Task: estimate the r²SCAN on r²SCAN+rVV10 geometries result for an unsupported 6-cation-layer Hf0.5Zr0.5O2 (-111) slab cleaved from the monoclinic P21/c phase (Hf and Zr in alternate planes, with 2 H2O taken up on each face, doped with 2 N for O and 1 O vacancy per 44 Å² cell, dopants in the second cation layer at the face with the higher vacuum level before doping) (remark: not checked against measurements).
Answer: N solution energy E_sol (NH3 as source, H2O as by-product) 3.193 eV per N

Task: estimate the LDA on r²SCAN+rVV10 geometries result for an unsupported 6-cation-layer HfO2 (-111) slab cleaved from the monoclinic P21/c phase (with 2 H2O taken up on each face, doped with 2 N for O and 1 O vacancy per 44 Å² cell, dopants in the outermost cation layer) (remark: not checked against measurements).
Answer: N solution energy E_sol (NH3 as source, H2O as by-product) 1.271 eV per N